At the r2SCAN (VASP) level, interstitial He atom at a coherent twin interface on the (111) plane of BAs [F-43m] (a rotation twin, charge 0, relative to its lowest site in the bulk) (remark: not checked against measurements) shows a relative defect energy ΔE at a site with 3 boron and 3 arsenic neighbours, 0.1 Å from the fault mid-plane on the anion-face side of -0.426 eV, a site energy E_site for a position adjacent to 4 B and offset 2.4 Å from the middle of the fault toward the cation-polar face of 0.015 eV, a site energy E_site for a position adjacent to 4 B and offset 5.2 Å from the middle of the fault toward the cation-polar face of 0.000 eV, a site energy E_site for a position adjacent to 4 As and offset 5.9 Å from the middle of the fault toward the cation-polar face of 0.283 eV and a site energy E_site for a position adjacent to 4 As and offset 8.0 Å from the middle of the fault toward the anion-polar face of 0.282 eV.

According to TASK, an O vacancy near the amorphous Al2O3/β-Ga2O3(-201) interface (1.4 Å into the amorphous Al2O3 from interface 1, at a site bonded to 3 Al) (remark: one site in one model; a lower structure may be missing; the same calculation in HSE06 missed its lab check) has a (+2/0) CTL referenced to the VBM of β-Ga2O3 of 3.24 eV.

At the r2SCAN+rVV10//rev-vdW-DF2 level, the elementary step CH3C(CH2)CH3* → CH3C(CH2)CH2* + H* at the Hf/N-terminated (100) surface of HfN (remark: not checked against measurements) shows a reaction energy with each species adsorbed separately of -0.74 eV.

At the r2SCAN on r2SCAN+rVV10 geometries level, intact adsorbed IF5 on α-cristobalite SiO2 (101) with silanol number αOH = 4.9 nm⁻² (single silanols) (coverage 0.61 per nm²) shows an adsorbate-induced VL shift vs. the surface before adsorption of 0.27 eV.

At the HSE06-D3(BJ) on r2SCAN+rVV10 geometries level, one P atom on free-standing monolayer 1H-WSe2 with two Se vacancies, one in each face and as close as they can be (remark: barely checked against measurements) shows a binding energy at the most stable site (relative to the free atom, positive if bound) of 5.20 eV and a change in adsorption energy from the pristine sheet to the deepest site, negative if more strongly bound of -4.68 eV.

At the r2SCAN meta-GGA level, Pd at a substitutional site (PdGe) in Ge (at the measured lattice, charge 0) (remark: such values missed their lab check; the ground state's spin is unsure; one k-point can split like atoms by about 0.3 eV) shows an initial-state Ge 2p core-level shift (CLS, binding-energy scale) from pristine bulk for one atom in the shell 3.9 Å from the defect center, higher in value of the shell's 2 site classes of 0.02 eV, an initial-state Ge 2p core-level binding-energy shift relative to the perfect crystal, averaged over 2 atoms 4.0 Å from the defect center of 0.03 eV, a Ge 2p EB(defective) − EB(pristine), initial state only, single atom, 3rd highest value of 3 kinds of site at 4.1 Å from the defect centre of -0.28 eV, a mean initial-state Ge 2p binding energy shift from the pristine crystal for 2 atoms at 4.1 Å from the defect centre, 2nd highest in value of 3 inequivalent sets there of -0.11 eV, a Ge 2p binding energy shift from the defect-free crystal in the initial-state approximation, for one atom 4.1 Å from the defect centre (highest value of 3 site types at this distance) of 0.02 eV and a Ge 2p XPS binding energy shift from the pristine host (initial-state approximation, one atom 4.2 Å away from the defect center) of -0.24 eV.

At the HSE06 ΔSCF on r2SCAN+rVV10 geometries level, a surface O atom (bonded to Ga and In, and to Ga of the adsorbate; 0.4 Å below the adsorbate-free surface's top heavy atom; one of 2 alike) beside the adsorbed product of the step O-H* + O-GaEt2* → (O)2GaEt* + C2H6 (earlier: GaEt3 binds at O-H and loses Et as C2H6) on amorphous InGaZnO4 with 6.9 OH per nm² (coverage 0.86 per nm²) (remark: its lab check passed, but had no case like this; one small patch, and a learned potential made the glass; the surface is metastable, as it has a lower form; the product may have lower forms) shows an O 1s binding energy (referenced to the vacuum level of the adsorbate-free surface, calibrated to one measured line) of 535.24 eV and an EB(O 1s) − EB(substrate O 1s) of 0.71 eV.

At the BEEF-vdW on rev-vdW-DF2 geometries level, an ordered monolayer of the phosphonic acid C12H11O3P (R-PO(OH)2 → RPO3H* + H*, R = biphenyl-4-yl, H* on a surface anion) on bare rutile TiO2(110) (2.61 molecules per nm², 1 per cell) (remark: not checked against measurements; sensitive to the slab's thickness) shows an energy change per molecule on reaction of the gas with the uncoated surface (negative if energy is released) of -2.40 eV.

According to rev-vdW-DF2, a single Rh-for-Ni substitution in the top atomic plane of a ferromagnetic Ni(100) slab (remark: this method missed its lab check on pure metals) has a substitution energy of Rh for Ni relative to solid Rh and ferromagnetic bulk Ni of 0.11 eV and a segregation energy E_seg with respect to the same type of site at a depth of 5.2 Å (negative if this site is favoured) of -0.04 eV.

According to HSE06 hybrid DFT, Hf substituting for Sb (HfSb) in orthorhombic Sb2Se3 [Pnma] (on the 4c site with 5 Se neighbours at a mean 2.84 Å) has a nearest-neighbor Hf-Se distance (charge state +1) of 2.62 Å, an off-center displacement of Hf (charge state +1) of 0.15 Å, a nearest-neighbor Hf-Se distance (charge state -1) of 2.73 Å and an off-center displacement of Hf (charge state -1) of 0.42 Å.

According to DLPNO-CCSD(T)/CBS//B3LYP-D4 plus ωB97M-V/SMD solvation, the reaction SiH(SiH3)2-SiH3 + F⁻ (Si-Si cleavage, aqueous, Si cluster model) (2 further explicit waters, etchant at 1 mol/L, associative path) (remark: this method missed its lab check; the change with temperature is unreliable) has a common logarithm of the transition-state theory (TST) rate per bond per second in 1 molar etchant at 80 °C of -4.4.

At the PBEsol on HSE06 geometries level, F on O's site next to Ti on Hf's site in HfO2 [Pca21] (charge +2, spin 1/2, on the O site with 3 Hf at a mean 2.10 Å, about C1 symmetry, nucleus: Hf with 7 O at 2.11 to 2.22 Å, 2.16 Å from the atom with the most spin) (remark: hardly checked against measurements for such a metal; the electron may be partly the host's own; the isotropic part lacks core polarization) shows a ¹⁷⁷Hf isotropic hyperfine parameter a_iso of -12.6 MHz and a ¹⁷⁷Hf anisotropic hyperfine parameter b (A∥ = a + 2b) of -0.38 MHz.

According to r2SCAN ΔSCF on r2SCAN+rVV10 geometries, an F atom (in F5Mo; bonded to Mo, and to In of the surface; F-Mo 1.93 Å, F-surface In 2.30 Å; one of 2 alike) of reacted MoF6 (split into F5MoO (with O from the slab, on In) and F (on In)) on bare bixbyite In2O3(111) (coverage 0.56 per nm²) (remark: not checked against measurements; other products may be lower) has a F 1s CLS in the initial-state approximation, relative to F bonded to Mo in isolated MoF6 molecules of -0.91 eV.

According to HSE06 hybrid DFT, C on B's site next to O on N's site in h-BN [P63/mmc] (at the measured lattice, charge 0, Cs symmetry) has an interatomic distance d_O–B from the defect O, averaged over 2 adjacent B atoms of 1.386 Å and an interatomic distance d_C–N from the defect C, averaged over 2 adjacent N atoms of 1.400 Å.

According to harmonic transition-state theory on r2SCAN+rVV10//rev-vdW-DF2, the reaction SiHBr3* → SiBr3* + H* on Mo/Si-terminated tetragonal MoSi2(110) (remark: the same calculation in rev-vdW-DF2 missed its lab check on barriers; it probably has a faster way to split; the saddle is mainly another motion than the bond's breaking) has a log10 of the forward rate constant in s⁻¹ at 200 °C of 10.2, a log10 of the forward rate constant in s⁻¹ at 300 °C of 10.5, a log10 of the forward rate constant in s⁻¹ at 400 °C of 10.8, a log10 of the reverse rate constant in s⁻¹ at 300 °C, per site at unit coverages of 9.7 and a base-10 logarithm of the reactive sticking coefficient at 300 °C of 0.0.

According to r2SCAN meta-GGA, an O atom (bonded to 1 In and 3 Zn; 3.86 Å from the defect) at interstitial H (charge +1; as a hydroxyl; nearest metals Zn at 2.4 Å, Zn at 2.5 Å, Zn at 2.5 Å, Zn at 2.6 Å and Zn at 2.6 Å) in amorphous In-Zn oxide (In:Zn = 1:5) (remark: not checked against measurements; a learned potential made the glass; includes a lasting rearrangement of the glass; without the cell's charged background, about 0.2 eV higher per unit of positive charge; with the core hole its sign may differ) has an initial-state chemical shift of the O 1s binding energy from its mean in the defect-free film of -0.30 eV and an O 1s binding energy shift in the initial-state approximation, relative to the same atom without the defect of -0.16 eV.

At the ωB97M-V with measured sublimation enthalpies level, the reaction Rh(EtCp)(chd)(g) + 13 HCOOH(g) → Rh(s) + 26 CO(g) + 43/2 H2(g) (chd: 1,3-cyclohexadiene) (remark: this method missed its lab check) shows a reaction enthalpy at 298 K of 20.24 eV.

According to r2SCAN meta-GGA, a Si vacancy near the SiO2/4H-SiC(1-100) interface (3.7 Å into the 4H-SiC from interface 1, at a site bonded to 4 C) (remark: one site in one model; the defect moves or rebonds away from this site; the same calculation in HSE06 missed its lab check) has an effective Hubbard correlation energy U of the defect at charge +1 of 0.77 eV, an effective Hubbard correlation energy U of the defect at charge 0 of -0.43 eV and an effective Hubbard correlation energy U of the defect at charge -1 of 0.72 eV.

According to HSE06 hybrid DFT, an O atom (bonded to 1 H at 1.05 Å and 2 Si at 1.72 Å; bonded to the added H; 4.2 Å into the amorphous SiO2 from the interface) at interstitial H (charge +1; 4.8 Å into the amorphous SiO2 from the interface) in a stack of 1.5% biaxially compressed SiO2/Si(001) (remark: one small model of the interface) has an IAO partial charge on O in the ground state of -0.79 e.

At the LAK on r2SCAN geometries level, CdTe (F-43m) with Na on 1.56% of the Cd sites (2.3×10²⁰ cm⁻³) (periodic array of neutral dopants, at the undoped r2SCAN+rVV10 lattice, no spin-orbit coupling) (remark: not checked against measurements) shows a free-hole count per dopant of 1.

At the HSE06 (partly with r2SCAN force constants) + T-matrix and Boltzmann transport level, Cr substituting for Zn (CrZn) in zinc oxide ZnO (charge +1, 3 unpaired electrons, no free-carrier scattering, 1e20 defects/cm³, averaged over directions) (remark: the same calculation in r2SCAN missed its lab check on dopants that give free carriers; leaves out scattering by the defect's spin or reorientation) shows a κL (300 K, defect mass perturbation only) of 53.4 W/(m K).

At the DFT-LDA level, orthorhombic (oIII, Pca2_1) ZrO2 with 1.56% of its oxygen sites left vacant without charge compensation (clamped to the polar phase's (001) plane at 0% biaxial strain, in its own lowest orientation, Zr32O63 cell) (remark: not checked against measurements) shows a short lattice constant of the pseudocubic cell of 5.016 Å, a pseudocubic lattice parameter bpc, with apc ≤ bpc ≤ cpc of 5.020 Å and a longest edge of the pseudocubic cell of 5.213 Å.

According to HSE06-D3(BJ)//r2SCAN+rVV10, the reaction CH3(g) + H* → CH4(g) (abstraction by a radical) at a surface Ge atom next to Ge on 2×1-reconstructed silicon (001) surface passivated with hydrogen (2.36 nm² cell) (remark: r2SCAN+rVV10 missed its lab check on barriers) has an E(TS) − E(adsorbed reactants) of 0.05 eV, a ΔE‡ relative to separated reactants of -0.12 eV, a reverse activation barrier Ea,r with respect to the adsorbed products of 1.60 eV and an overall Ea (max. rise from any state to a later state, incl. desorption) of 0.16 eV.

At the r2SCAN meta-GGA level, the C-C pair (CO–CO) in hafnium zirconium oxide HfZrO4 [Pc] (polar orthorhombic phase, Hf and Zr in alternate (001) planes, charge +4, at a 4-fold site of O, C1 symmetry, local vibrational mode: the highest of 4, shared by the defect's C and C) (remark: its lab check passed, but had no case like this; the structure may be metastable in r2SCAN) shows a Δω_harm (¹²C→¹³C at both defect C atoms) of -58.2 1/cm.

At the HISS level, a Si₂Ge≡Ge• centre near the SiO2/relaxed Si0.5Ge0.5(001) interface (1.4 Å into the Si0.5Ge0.5 from interface 1, total charge 0, reaction: Ge-Cl + H2O → Ge-OH + HCl) (remark: one path at one site in one model; not checked against measurements) shows an initial-state energy relative to the isolated neutral passivated site and gas-phase H2O of 0.22 eV and an EFS relative to isolated neutral passivated site + H2O(g) of 1.01 eV.

According to PBE0-D3(BJ)//ωB97X-D3(BJ), the gas-phase protonolysis MoO2F2 + CH3CH(CH3)OH → MoO2(CH3CH(CH3)O)F + HF (remark: the same calculation in ωB97M-V missed its lab check on activation energies) has an activation enthalpy at 298 K relative to the separated reactants on the singlet surface of -3.2 kJ/mol.

According to r2SCAN+rVV10, Ca/Mo co-doped orthorhombic Pbcn HfO2 with 3.12% Ca and 3.12% Mo on the cation sites (stress-free, one quasi-random Hf30CaMoO64 cell) (remark: not checked against measurements) has an energy relative to the polar orthorhombic Pca2_1 phase of 56.7 meV per formula unit.

According to LC-ωPBE-D3(BJ)/SMD//B3LYP-D4 with no outer waters and a literature proton hydration energy, the dissociation of [Pb(HSO4)(H2O)5]⁺ into [Pb(SO4)(H2O)3], 2 H2O and H⁺ in aqueous solution (ligand, in any protonation state: sulfate) (remark: the same calculation in ωB97M-V/SMD missed its lab check; the method's mean absolute error on like measurements is 4.1 log units) has an acid ionization constant (pK_a) at 25 °C of -3.3.

According to r2SCAN on PBEsol geometries, randomly placed Cl atoms on N sites in TaN [Fm-3m] (12.0 per 100 lattice sites, or 24% of the N sites) (remark: the perfect host distorts too; the lattice partly rebuilt itself on relaxing; a cell changed shape, which a film might not allow; not fully relaxed) has an approximate relative contribution of tantalum to the PDOS at EF of 89 %, an approximate relative contribution of nitrogen to the PDOS at EF of 9 % and an approximate relative contribution of chlorine to the PDOS at EF of 2 %.

According to r2SCAN+rVV10, the reaction Zn-O + NH3 → Zn-NH2 + H-O of one molecule with one Zn-O bond in amorphous-phase ZnSnO3 (at one 1.92 Å bond picked for a low transition state, with the attacked Zn bonded to 4 O, and the leaving O to 2 Zn and 1 Sn at angles of 123° and 125° to the bond, with the molecule beside it, before it reacts) (remark: a learned potential made the glass; other bonds change too) has a net atomic charge on the attacked Zn (Bader) of 1.29 e, a Bader effective charge of the departing O atom of -1.28 e, a q_Bader(N of the molecule) of -1.39 e and a net Bader charge on the transferring H of 0.47 e.

At the PBEsol on HSE06 geometries level, Cd substituting for Ge (CdGe) in rutile GeO2 (charge 0, spin 1, about D2h symmetry, nucleus: Ge with 6 O at 1.84 to 1.91 Å, 3.48 Å from the atom with the most spin, mean of 4 alike) (remark: not a gapped ground state in this method) shows an e²qQ/h of ⁷³Ge of 25.1 MHz and a spin density integrated over the atom's Voronoi cell of 0.001 electrons.

At the DD-PBE0 on HSE06 geometries level, Ni at a substitutional site (NiC) in cubic diamond (C) (charge 0, spin 1, about C3v symmetry, nucleus: Ni with 4 C at 1.76 to 1.77 Å, part of the defect and with the most spin) shows a spin density integrated over the atom's Voronoi cell of 0.790 electrons.